{"formula": "amorphous gallium-zinc oxide (1:1 Ga:Zn)", "case": "O atom (bonded to 1 Ga and 3 Zn; 3.61 Å from the defect) at an O vacancy (charge +2; the missing O was bonded to 1 Ga and 2 Zn; nearest metals Ga at 1.8 Å, Zn at 2.1 Å, Zn at 2.2 Å, Ga at 3.2 Å and Zn at 3.5 Å)", "xc": "LAK on r2SCAN geometries", "remark": "such values missed their lab check; a learned potential made the glass", "quadrupole coupling C_Q of ¹⁷O [MHz]": 3.39}
{"formula": "2D In₂Se₃ (monolayer, structure type α-In₂Se₃)", "case": "at +2% biaxial strain, in a form with sixfold metals and the middle anion centred (AbCaB), on the polar form's lattice", "xc": "DFT-PBEsol", "remark": "not checked against measurements", "energy relative to the polar form [meV per 5-atom cell]": 150.19}
{"formula": "gas-phase reaction BCl2(O2CH) → BHCl2 + CO2", "xc": "r2SCAN-D4//PBE0-D3(BJ)", "remark": "not checked against measurements", "activation enthalpy at 298 K (one step) [kJ/mol]": 148.3}
{"formula": "Ru(0001), with a full layer of H in fcc hollows", "case": "C atom (in C4H9O; bonded to 3 H and C) of reacted butanal (turned into C4H9O (with H from the slab, on Ru)), coverage 0.99 per nm²", "xc": "r2SCAN ΔSCF on r2SCAN+rVV10 geometries", "remark": "its lab check passed, but had no case like this; other products may be lower; the hole is probably overscreened in this small cell", "core-level C 1s binding energy (from the Fermi level, calibrated to one measured line) [eV]": 284.71}
{"formula": "beta-Si₃N₄", "case": "N-site B, at the 2c position, 3 × Si at ⟨d⟩ = 1.73 Å", "xc": "G₀W₀@r2SCAN + r2SCAN relaxation energies", "remark": "the host's gap may be too narrow; not converged with the cell's size; not checked against measurements", "transition level above valence band (+1/0) [eV]": 0.99, "transition level above valence band (0/-1) [eV]": 4.08, "transition level above valence band (-1/-2) [eV]": 5.22}
{"formula": "4H-SiC", "case": "N interstitial paired with C-site Cl, 4H polytype, charge 0, Cs symmetry, local vibrational mode: the only one found about its light atoms", "xc": "DFT-r2SCAN", "share of the mode's kinetic energy (on the defect's N)": 0.72, "share of the mode's kinetic energy (on a nearby C, the higher in share of 2 such)": 0.07, "share of the mode's kinetic energy (on a Si 1.69 Å from the defect's N)": 0.06, "share of the mode's kinetic energy (on a nearby C, the lower in share of 2 such)": 0.06, "share of the mode's kinetic energy (on a Si 1.70 Å from the defect's N)": 0.06, "angle of the motion from the c axis (for the defect's N) [degrees]": 90}
{"formula": "amorphous HfO2 on amorphous InGa3Zn2O8", "case": "O vacancy with added F (charge +1; 0.8 Å into the amorphous InGa3Zn2O8 from the interface; nearest its centre are F at 0.0 Å, Ga at 1.9 Å and Zn at 2.0 Å) in a stack", "xc": "PBEsol on HSE06 geometries", "remark": "atoms' shifts narrowly missed their lab check; one small model of the interface; includes a wider rearrangement of the stack", "initial-state O 1s binding-energy shift caused by the defect (one atom 2.9 Å from the defect's centre) [eV]": 0.32, "initial-state O 1s binding-energy shift caused by the defect (one atom 3.0 Å from the defect's centre, the lower in value of 2 sorts there) [eV]": 0.00, "initial-state O 1s binding-energy shift caused by the defect (one atom 3.0 Å from the defect's centre, the higher in value of 2 sorts there) [eV]": 0.30, "initial-state O 1s binding-energy shift caused by the defect (one atom 3.3 Å from the defect's centre) [eV]": 0.40, "initial-state Hf 4f binding-energy shift caused by the defect (one atom 3.6 Å from the defect's centre) [eV]": 0.15, "initial-state O 1s binding-energy shift caused by the defect (one atom 3.6 Å from the defect's centre) [eV]": 0.14}
{"formula": "bare (110)-oriented molybdenum surface", "case": "surface Mo atom (bonded to 10 Mo, and to Cl and Si of the adsorbate; 0.1 Å above the adsorbate-free surface's top heavy atom) beside intact adsorbed SiH2Cl2, coverage = 0.89/nm2", "xc": "r2SCAN ΔSCF on r2SCAN+rVV10 geometries", "remark": "its lab check passed, but had no case like this; at best metastable, as a reacted form is lower", "core-level Mo 3d5/2 binding energy (from the Fermi level, calibrated to one measured line) [eV]": 227.80, "core-level Mo 3d5/2 binding-energy shift (relative to the substrate's own line) [eV]": -0.10, "initial-state part of the Mo 3d5/2 shift (relative to the substrate's own line) [eV]": 0.05, "final-state (screening) part of the Mo 3d5/2 shift (relative to the substrate's own line) [eV]": -0.15}